Simulation summary

Ni3Mg2Sb (R-3m, #166) by r²SCAN => NN Ni–Sb separation 2.47 Å, d_NN(Mg–Mg) 2.89 Å
Ca2Cu3Zn2 (C2/m) by r²SCAN => NN Cu–Zn separation 2.47 Å, NN Ca–Zn separation 2.96 Å
Zn3Au2CuSc3 (P-62m, #189) by r²SCAN => NN Cu–Zn separation 2.49 Å, NN Au–Zn separation 2.74 Å, NN Sc–Au separation 2.81 Å
ZnBa2Sb2 (Cmc21, #36) by r2SCAN+rVV10 => NN Zn–Sb separation 2.79 Å, NN Ba–Sb separation 3.36 Å
Sn4Sc3Ca2 (P21/c, #14) by r²SCAN => NN Sc–Sn separation 2.94 Å, NN Ca–Sn separation 3.18 Å
Ni3Rh2Ir2 (C2/m) by r²SCAN => NN Ni–Ir separation 2.57 Å, NN Ni–Rh separation 2.59 Å
PdSc2Si (Amm2, #38) by r²SCAN => NN Pd–Si separation 2.62 Å, NN Sc–Si separation 2.80 Å, NN Sc–Pd separation 2.81 Å
IrNiFe2 (I4/mmm, #139) by r²SCAN => NN Fe–Ir separation 2.56 Å, NN Fe–Ni separation 2.56 Å
C16H20FeLiN (P-1, #2) by r2SCAN+rVV10 => NN C–H separation 1.08 Å, d_NN(C–C) 1.43 Å, NN C–N separation 1.46 Å, NN Fe–C separation 1.99 Å, NN Li–N separation 2.06 Å
Pd5HfAs (P4/mmm, #123) by r²SCAN => NN Pd–As separation 2.53 Å, NN Hf–Pd separation 2.82 Å, d_NN(Pd–Pd) 2.82 Å
HgSrKSb (F-43m, #216) by r2SCAN+rVV10 => NN K–Sb separation 3.48 Å, NN Sr–Hg separation 3.48 Å
Fr3OAt (P63/mmc, #194) by r2SCAN+rVV10 => NN Fr–O separation 2.88 Å, NN Fr–At separation 4.13 Å
InBaGeF (P4/nmm, #129) by r2SCAN+rVV10 => NN Ba–F separation 2.65 Å, NN In–Ge separation 2.83 Å
TaTi2YO8 (C2/m, #12) by r²SCAN => NN Ti–O separation 1.82 Å, NN Ta–O separation 1.97 Å, NN Y–O separation 2.22 Å
LaAgZn3 (P63/mmc) by r²SCAN => d_NN(Zn–Zn) 2.61 Å, NN Ag–Zn separation 2.62 Å, NN La–Zn separation 3.20 Å
Sb2O5C (Cm, #8) by r2SCAN+rVV10 => NN C–O separation 1.25 Å, NN Sb–O separation 1.94 Å